Formula; Symmetry; Case; Functional; Remark; ΔE_sub [eV]
G-phase Al12Mn; -; Mn-site Bi, 1/4 substitution; r²SCAN; -; 5.23
Ge8SSe5Te2; No. 6; Ge-site Ga (site 6 of 8), 1/16 substitution; r2SCAN+rVV10; -; 0.16
NiAs-type TiSe; P63/mmc; S substituting for Se, 1 in 18; HSE; -; -0.61
NiCo3Fe; No. 160; Fe-site Mn, 1/7 substitution; GGA-PBEsol; doubtful; -0.14
TaHf2S4Se2; No. 156; Ta-site Fe, 1/4 substitution; rVV10; -; 1.58
BaAl2Ge2; I4/mmm; Si substituting for Ge, 1 in 10; AM05; doubtful: it includes the strain energy of another functional's geometry; 0.21
In3MgCa4; No. 166; In-site Si (14-fold site), 1/12 substitution; GGA-PBEsol; -; 0.37
LiSrP; P-6m2; Lu substituting for Sr, 1 in 8; PBEsol+D3(BJ); doubtful: it includes the strain energy of another functional's geometry; 0.59
BaRu2AsP; I4mm; Pb substituting for As, 1 in 5; HSE; -; 2.36
SnPbMgS3; No. 156; Sn-site Ag (site 1 of 2), 1/8 substitution; HSE; doubtful: it includes the strain energy of another functional's geometry; 0.40
AlScLu2O6; No. 146; Sc-site Hf, 1/4 substitution; r2SCAN+rVV10; -; 1.71
HgSnAs2; I-42d; In substituting for Sn, 1 in 8; MACE-MPA-0 (machine-learned potential); -; -0.25